Simulation summary

When C44H28LiN4 in P-1 is calculated with r²SCAN+rVV10, the effective hole mass along a direction tilted 13° from the c axis is 11 m_0 and the hole effective mass along a direction 22° from [110] is 18 m_0.
When Rb2Tl2PdO6 in C2/m is calculated with DFT-r2SCAN, the pressure derivative of the band gap is 35.7 meV/GPa, the computed ∂Eg/∂(ln V) is -2.48 eV, the computed logarithmic volume derivative of the minimum direct bandgap is -2.49 eV and the modulus of hydrostatic compression is 69.5 GPa.
When Pt2 Te3 in No. 166 is calculated with DFT-HSE06, the computed band gap with SOC is 0.00 eV.
When Hf6MnSi2 in P-62m is calculated with DFT-r2SCAN, the Mn-site μ_spin magnitude (incl. SOC) is 2.47 μB and the net spin magnetisation including spin-orbit coupling is 2.40 μB per formula unit.
We ran DFT-r2SCAN on In2 La1 Y2 in No. 127 (remark: metallic, and in good metals electrons carry most of the heat) and found that its bulk/shear modulus ratio is 1.84, its vl is 3.85 km s⁻¹, its transverse elastic wave velocity vt is 2.16 km s⁻¹, its vm is 2.41 km s⁻¹, its Debye temperature is 231 K and its minimal lattice thermal conductivity (k_min) is 0.47 W/(m·K).
When Al1 Cu2 S4 Zn1 in No. 121 is calculated with DFT-r2SCAN, the Cu 3d partial density of states at the Fermi level per eV per Cu atom is 0.92, the Zn 3d partial density of states at the Fermi level per eV per Zn atom is 0.027, the Al 3p partial density of states at the Fermi level per eV per Al atom is 0.031 and the S 3p partial density of states at the Fermi level per eV per S atom is 0.53.
We ran DFT-r2SCAN on Au1 Ga3 La3 in No. 12 and found that its D(EF) with spin-orbit interaction is 0.57 per eV per atom.
We ran DFT-r2SCAN on Mg4 Pt1 Y1 in No. 51 and found that its Y 4d partial density of states at the Fermi level per eV per Y atom is 1.23 and its Pt 5d partial density of states at the Fermi level per eV per Pt atom is 0.16.